Simulation summary

compound; case; functional; remark; result
nitrogen substituting for oxygen near the interface of amorphous HfO2 on amorphous In3GaZn2O8; 0.5 Å from interface 1 in a-In3GaZn2O8, coordinated by 1 Ga, 1 Hf and 1 Zn; HISS; "one site in one model; the glass itself may hold the carrier; includes a wider rearrangement of the stack; the same calculation in HSE06 missed its lab check"; transition level above valence band of amorphous In3GaZn2O8 (0/-1) 2.61 eV
an O vacancy near the interface of amorphous Al2O3 on amorphous In3GaZn2O8; 1.3 Å into the amorphous Al2O3 from interface 1; TASK; "one site in one model; one charge is only metastable; the defect moves or rebonds away from this site; a lower state of another sort isn't counted; a lower structure may be missing; the same calculation in HSE06 missed its lab check"; "transition level above valence band of amorphous In3GaZn2O8 (+2/+1) 2.76 eV; transition level above valence band of amorphous In3GaZn2O8 (+2/0) 2.34 eV"